At the WC level, Zr<sub>3</sub>NbIn<sub>2</sub>C<sub>2</sub> (#156) shows a density of states within about 0.2 eV of the Fermi energy of 0.365 states/eV per atom.
At the AM05 level, Sc<sub>2</sub>NiAlO<sub>6</sub> (#146) shows a density of states within about 0.2 eV of the Fermi energy of 0.423 states/eV per atom, a spin polarisation near the Fermi level of 99.99 % and a largest atomic spin magnetic moment of 0.725 μ_B.